Simulation summary

r2SCAN+SOC gives a (10-10) slab of B1 P2 Ru3 Sc3 (P-62m) (t_film = 5.6 Å) an E_vac − E_F of 3.6 eV.
MS-B86bl gives a (10-10) slab of As1 Hf1 Os1 (P-62m) (t_film = 22.5 Å) an E_vac − E_F of 3.7 eV.
HSE06 gives a (001) slab of Nb (Cccm) (t_film = 21.6 Å) an E_vac − E_F of 4.7 eV. As measured, Nb (bcc, Im-3m) has a work function of 4.02 eV (single crystal, (001) face).
LDA gives a (010) slab of Cr1 Rh2 (Cmcm) (t_film = 13.7 Å) an E_vac − E_F of 5.4 eV.
optPBE-vdW predicts that a thin film exposing the (110) face of Ca2 Pd3 (ca. 9 Å thick) has an E_vac − E_F of 3.8 eV.
r2SCAN predicts that a (100) slab of Fe1 Pd1 Si2 Y1 (I-4m2) (t_film = 11.8 Å) (remark: doubtful) has an E_vac − E_F of 4.2 eV.
r2SCAN predicts that the (010) surface of PdAuAg4 (C2/m) (8.1 Å film) has an E_vac − E_F of 4.4 eV.
HSE06 predicts that a (11-20) slab of Au2 Ni1 Sb6 (P-31m) (t_film = 10.2 Å) has an E_vac − E_F of 4.7 eV.